crystal & space group & case & functional & remark & result & measured \\
\hline
ordered Hg₀.₂₅Mg₀.₅Zn₀.₂₅Te & Pmm2 & - & DFT-PBEsol & - & directionally averaged hole effective mass (harmonic mean) 0.253 mₑ; Voigt–Reuss–Hill shear modulus 14.24 GPa; modulus of elasticity (Hill average) 38.27 GPa; maximum phonon frequency at Γ (simulation cell) 262.9 cm-1; E_mix (ref. HgZn₃Te₄ and HgMg₃Te₄, both Pmm2) 9.576 meV/atom; ν (Hill average) 0.343 & - \\
LiNbCoAl & F4̄3m & - & r²SCAN+rVV10 & - & atomic volume 12.9 Å³ per atom & - \\
CaAu₃Zn₃ & P6₃/m & (0001) facet, 6.3 Å film & HSE12 & doubtful: it includes the strain energy of another functional's geometry & γ_surf 0.87 J/m2 & - \\
ZnSe & Pmmn & (010) surface, 12.3 Å film & DFT (LDA) & - & IP 5.75 eV & ZnSe (phase not stated): ionisation energy = 6.82 eV (photothreshold) \\
NaLiBe2P2 & P-3m1 & neutral Na vacancy, 54-atom cell, from the pure elements & mBEEF & doubtful: it includes the strain energy of another functional's geometry & E_form 2.34 eV & - \\
SrNiGe₃ & I4mm & - & PET-OMat-S (machine-learned potential) & - & C44 40.04 GPa; ν (Hill average) 0.292; isotropic aggregate VP 4.385 km s⁻¹; vt (polycrystal) 2.377 km s⁻¹; θD from elastic constants 293.5 K & - \\
Pt₄Cu₅Al & P1̄ & (100) facet, 8.4 Å film & DFT-r2SCAN & - & E_vac − EF 4.85 eV & - \\
ZnAlInSiN₄ & I4̄ & - & DFT-r2SCAN & - & E_mix (ref. ZnAl₂SiN₄ and ZnIn₂SiN₄, both I4̄2m) -4.797 meV/atom & - \\